DFT results

Within SevenNet-0 (machine-learned potential), C15 NbCr2 (-1% uniaxial strain along [110]) is found to have an E_strain of 0.272 meV per atom and a uniaxial stress σ (positive in tension) of -0.624 GPa.

Within GGA-PBEsol, Ti10Mn8FeCo (space group I4/mmm) is found to have an E_form of -0.33 eV per atom.

Within revTPSS, MgLaYAl (space group P4/nmm) (remark: doubtful: it includes the strain energy of another functional's geometry) is found to have a ΔE vs. F-43m order of 21.95 meV per atom.

Mn2CuGa (space group P4/mmm) was studied in r2SCAN meta-GGA (remark: doubtful), where its E_form equals -0.13 eV per atom.